Calculated properties

Zr on Si's site next to a vacancy of O in α-quartz SiO2 [P3221] (net spin 0 μB at charge +2 and 1 μB at charge +1, in a metastable form at charge +1) was studied in r²SCAN (remark: it has rearranged away from the named sites; one charge is never the lowest (negative U); an unsure charge correction; this method missed its lab check), where its (2+/+) defect level above the top of the valence band equals 3.68 eV and its (2+/+) defect level below the bottom of the conduction band equals 2.92 eV.
Within HSE06, the (S_{O}–Y_{Hf}) defect complex in baddeleyite-type HfO2 (lowest-energy configuration for each charge state) (remark: not checked against measurements) is found to have a (+/-) defect level above the top of the valence band of 2.33 eV, a pressure derivative of the (+1/-1) level position above the valence-band maximum of -19 meV/GPa and a rate of change with pressure of EC − ET for the (+1/-1) level of 19 meV/GPa.
Within r2SCAN with HSE06 band edges, As_{i} in zircon-type HfSiO4 (remark: a lower state may be missing; an unsure finite-size correction; the host's gap may be too narrow) is found to have a (5+/3+) defect level above the top of the valence band of 1.76 eV, a (5+/3+) defect level below the bottom of the conduction band of 5.49 eV, a (3+/+) defect level above the top of the valence band of 3.55 eV and a (3+/+) defect level below the bottom of the conduction band of 3.69 eV.
Sr on La's site next to a vacancy of O in hexagonal La2O3 [P-3m1] (in its lowest form at each charge) was studied in r²SCAN (remark: its two charges lie on unlike sites or axes; not checked against measurements), where its (+/0) defect level above the top of the valence band equals 3.16 eV, its pressure derivative of the (+1/0) level position above the valence-band maximum equals 24 meV/GPa and its rate of change with pressure of EC − ET for the (+1/0) level equals -22 meV/GPa.
V_{Al} in AlAs (net spin moment: 3 μB for charge 0, 2 μB for charge -1) was studied in HSE06 (remark: the spin is unsure), where its (0/-) defect level above the top of the valence band equals 0.73 eV and its (0/-) defect level below the bottom of the conduction band equals 1.36 eV.
Within r²SCAN, W_{Cd} in CdTe (lowest-energy configuration for each charge state) (remark: not checked against measurements) is found to have a (+/0) defect level above the top of the valence band of 1.12 eV, a pressure derivative of the (+1/0) level position above the valence-band maximum of -22 meV/GPa and a rate of change with pressure of EC − ET for the (+1/0) level of 102 meV/GPa.
a single Ni atom adsorbed on free-standing puckered GeSe monolayer was studied in dielectric-dependent range-separated hybrid r2SCAN (remark: depends on the cell's size; an unsure charge correction; a charge is only barely stable; such values missed their lab check), where its (2+/+) defect level above the top of the valence band equals 0.01 eV, its (2+/+) defect level below the bottom of the conduction band equals 2.65 eV and its (+2/+1) charge transition level relative to the vacuum level equals -5.51 eV.
Within r2SCAN with HSE06 band edges, Cr_{Y} in YAG (Y3Al5O12) (remark: less sure for a partly filled d or f shell; the host's gap may be too narrow; this method missed its lab check) is found to have a (+/0) defect level above the top of the valence band of 1.70 eV, a (+/0) defect level below the bottom of the conduction band of 4.55 eV, a (0/-) defect level above the top of the valence band of 4.26 eV and a (0/-) defect level below the bottom of the conduction band of 1.99 eV.
As on Mg's site in MgZnSe2 [P-4m2] (an ordered alloy) was studied in DD-RSH-CAM, where its (0/-) defect level above the top of the valence band equals 2.89 eV and its (0/-) defect level below the bottom of the conduction band equals 0.86 eV.
Within HSE06, Ga on As's site in zinc-blende GaAs [F-43m] (net spin 1 μB at charge -1 and 0 μB at charge -2) is found to have a (-/2-) defect level above the top of the valence band of 0.75 eV and a (-/2-) defect level below the bottom of the conduction band of 0.60 eV.
an extra Rh atom in amorphous SiOₓ with x = 1.5 (mean over cells' lowest sites) was studied in HSE06 on r2SCAN geometries (remark: not checked against measurements; the glass is a bond-switching model; charge or spin leaves the guest in some cells; inside a band), where its (3+/2+) defect level above the top of the valence band equals -1.01 eV and its (2+/+) defect level above the top of the valence band equals -0.17 eV.
V_{Al} in rhombohedral LaAlO3 (total magnetic moment 2 μB for q = +1 and 1 μB for q = 0, metastable configuration at q = 0) was studied in r²SCAN (remark: the same atoms are lower as another defect; this method missed its lab check), where its (+/0) defect level above the top of the valence band equals 0.12 eV and its (+/0) defect level below the bottom of the conduction band equals 4.27 eV.
Re on Sn's site in rutile SnO2 [P42/mnm] (net spin 2 μB at charge +1 and 3 μB at charge 0) was studied in HISS (remark: this method missed its lab check), where its (+/0) defect level above the top of the valence band equals 2.84 eV and its (+/0) defect level below the bottom of the conduction band equals 1.21 eV.
Within r2SCAN+rVV10 + spin-orbit coupling, the in-layer B interstitial defect in free-standing ML 1T-HfS2 (remark: the same atoms are lower as another defect; such values missed their lab check) is found to have a (2+/+) defect level above the top of the valence band of 0.38 eV, a (2+/+) defect level below the bottom of the conduction band of 1.18 eV and a (+2/+1) charge transition level relative to the vacuum level of -6.26 eV.
Within PBEsol on r2SCAN geometries, Ni interstitial in a-La2Si2O7 (mean of per-cell minimum-energy sites) (remark: not checked against measurements; a learned potential made the glass) is found to have a (+/0) defect level above the top of the valence band of 2.33 eV and a (0/-) defect level above the top of the valence band of 4.08 eV.
The (Be_{Ga}–Ti_{Ga}) defect complex in monoclinic Ga2O3 (lowest-energy configuration for each charge state) was studied in HSE06 (remark: its two charges lie on unlike sites or axes; not checked against measurements), where its (0/-) defect level above the top of the valence band equals 4.05 eV, its pressure derivative of the (0/-1) level position above the valence-band maximum equals 17 meV/GPa and its rate of change with pressure of EC − ET for the (0/-1) level equals 29 meV/GPa.
Within HSE06 on r2SCAN geometries, an extra Rh atom in organosilicate glass (SiCOH) with CH2 as a quarter of its bridges (mean of per-cell minimum-energy sites) (remark: not checked against measurements; the glass is a bond-switching model; inside a band) is found to have a (3+/2+) defect level above the top of the valence band of -0.64 eV.
Within DD-RSH-CAM, Na_{Ga} in GaAl3P4 [P-43m] (ordered alloy) (remark: not converged with the cell's size) is found to have a (+/0) defect level above the top of the valence band of 0.26 eV and a (+/0) defect level below the bottom of the conduction band of 2.20 eV.
Mg on C's site next to Si on C's site in C [Fd-3m] (in its lowest form at each charge) was studied in DD-r2SCAN, where its (+/0) defect level above the top of the valence band equals 0.25 eV, its pressure derivative of the (+1/0) level position above the valence-band maximum equals -5 meV/GPa and its rate of change with pressure of EC − ET for the (+1/0) level equals 10 meV/GPa.
The (As_{N}–Cd_{Ga}) defect complex in GaN (lowest-energy configuration for each charge state) was studied in HSE06 (remark: its two charges lie on unlike sites or axes; not checked against measurements), where its (+/0) defect level above the top of the valence band equals 0.45 eV, its pressure derivative of the (+1/0) level position above the valence-band maximum equals 1 meV/GPa and its rate of change with pressure of EC − ET for the (+1/0) level equals 37 meV/GPa.
Er on B's site in BN [F-43m] was studied in DD-RSH-CAM (remark: not converged with the cell's size; 4f levels left out), where its (+/0) defect level above the top of the valence band equals 0.64 eV and its (+/0) defect level below the bottom of the conduction band equals 5.90 eV.
Mn on Ga's site in GaAlSb2 [P-4m2] (an ordered alloy) was studied in DD-RSH-CAM (remark: spin-orbit coupling matters here, and is left out; may be too deep; less sure for a partly filled d or f shell; this method missed its lab check), where its (0/-) defect level above the top of the valence band equals 0.14 eV and its (0/-) defect level below the bottom of the conduction band equals 1.02 eV.
Within HSE06 on r2SCAN geometries, the W interstitial defect in hydrogenated a-C with 36 at.% H (mean of per-cell minimum-energy sites) (remark: not checked against measurements; the glass is a bond-switching model; an electronic state is unsure) is found to have a (+/0) defect level above the top of the valence band of 0.48 eV.
Ba_{Al} in InAlP2 [P-4m2] was studied in HSE06 (remark: a charge may not be stable; not checked against measurements), where its (2+/0) defect level above the top of the valence band equals 0.11 eV and its (2+/0) defect level below the bottom of the conduction band equals 2.15 eV.
Within r2SCAN+rVV10 with HSE06 band edges, Ag_{i} in Ge4SeS3 [P-1] (ordered alloy) (remark: a lower state may be missing; less sure for a partly filled d or f shell) is found to have a (+/-) defect level above the top of the valence band of 1.11 eV and a (+/-) defect level below the bottom of the conduction band of 0.50 eV.
Ti on Al's site in Al8SbAs7 [F-43m] (an ordered alloy, on the 16e site with 4 As neighbours at a mean 2.48 Å) was studied in HSE06 (remark: less sure for a partly filled d or f shell; this method missed its lab check), where its (+/0) defect level above the top of the valence band equals 0.30 eV, its (+/0) defect level below the bottom of the conduction band equals 1.37 eV, its (0/-) defect level above the top of the valence band equals 1.37 eV and its (0/-) defect level below the bottom of the conduction band equals 0.29 eV.
Within dielectric-dependent range-separated hybrid r2SCAN, C on Sb's site in free-standing monolayer antimonene (buckled honeycomb) (remark: a charge is only barely stable; such values missed their lab check) is found to have a (+/0) defect level above the top of the valence band of 0.13 eV, a (+/0) defect level below the bottom of the conduction band of 2.39 eV and a (+1/0) charge transition level relative to the vacuum level of -5.50 eV.
Within HSE06, Ca_{Al} in ScAl7N8 [Cm] (ordered compound, not a random alloy, Wyckoff site 2a, 4 × N at d_avg = 1.91 Å) (remark: the host's gap may be too narrow; not checked against measurements) is found to have a (+/0) defect level above the top of the valence band of 0.45 eV, a (+/0) defect level below the bottom of the conduction band of 4.90 eV, a (0/-) defect level above the top of the valence band of 1.04 eV and a (0/-) defect level below the bottom of the conduction band of 4.31 eV.
Pt_{Pb} in galena (PbS) [Fm-3m] was studied in HSE06 (remark: spin-orbit coupling matters here, and is left out; less sure for a partly filled d or f shell; a charge may not be stable; this method missed its lab check), where its (2+/0) defect level above the top of the valence band equals 0.05 eV and its (2+/0) defect level below the bottom of the conduction band equals 0.75 eV.
Within DD-RSH-CAM, As_{Mg} in MgZn7Se8 [F-43m] (ordered alloy) is found to have a (2+/+) defect level above the top of the valence band of 0.69 eV, a (2+/+) defect level below the bottom of the conduction band of 2.51 eV, a (+/0) defect level above the top of the valence band of 2.19 eV, a (+/0) defect level below the bottom of the conduction band of 1.01 eV, a (0/-) defect level above the top of the valence band of 2.69 eV and a (0/-) defect level below the bottom of the conduction band of 0.51 eV.
Within HSE06, interstitial Au in GeAsSe [Pnna] (remark: a lower state may be missing; spin-orbit coupling matters here, and is left out; less sure for a partly filled d or f shell; this method missed its lab check) is found to have a (+/-) defect level above the top of the valence band of 1.92 eV and a (+/-) defect level below the bottom of the conduction band of 0.37 eV.
The (C_{Si}–C_{Si}) defect complex in 4H-SiC (lowest-energy configuration for each charge state) was studied in DD-r2SCAN (remark: the pair may not be bound; not checked against measurements), where its (+/0) defect level above the top of the valence band equals 0.45 eV, its pressure derivative of the (+1/0) level position above the valence-band maximum equals -25 meV/GPa and its rate of change with pressure of EC − ET for the (+1/0) level equals 28 meV/GPa.